| compound | system | theory | remark | C 1s CLS (ref.: C bonded to 3 H and N in SiH(NMe2)3 gas) [eV] |
|---|---|---|---|---|
| OH-terminated α-cristobalite SiO₂(101) bearing 4.9 single Si–OH groups per square nanometer | C atom (in C4H12N2Si; bonded to 3 H and N; one of 3 alike) of the adsorbed product of the step O-SiH(NMe2)2* + H → O-SiH(NMe2)(NMeCH2)* + H2 (earlier: SiH(NMe2)3 binds at O-H and loses NMe2 as HNMe2), 0.61 nm⁻² coverage | r²SCAN ΔSCF on r²SCAN+rVV10 geometries | not checked against measurements; the product may have lower forms | 0.11 |